First-principles data

PBEsol run on HfTi3Si4 [Pm], uniaxial [100] strain of -1.5% finished: calculated energy gap = 0.00 eV
HSE06 run on CdZnGe4O10 [Amm2], -0.8% biaxial strain parallel to (001) finished: calculated energy gap = 2.73 eV
r2SCAN run on RbKCl2 [P4/mmm], uniaxial [100] strain of +1.5% finished: calculated energy gap = 5.59 eV
AM05 run on gamma-Ge3N4, +0.75% biaxial strain parallel to (001) finished: calculated energy gap = 1.95 eV
PBE run on Zn2GeSiN4 [P2_1], [100] axis strained by -3%, remaining dimensions unchanged finished: calculated energy gap = 2.62 eV
HSE06@PBE run on GaN, two-dimensional (2D) nanosheet finished: calculated energy gap = 3.59 eV
r2SCAN+SOC run on AuGa3 [Pm-3n], at 10 GPa finished: calculated energy gap = 0.00 eV
PBEsol run on Fe3Al [Fm-3m], at 12 GPa finished: calculated energy gap = 0.00 eV [lab value: Fe3Al (Fm-3m) at ambient pressure: band gap = 0 eV (metallic, no gap)]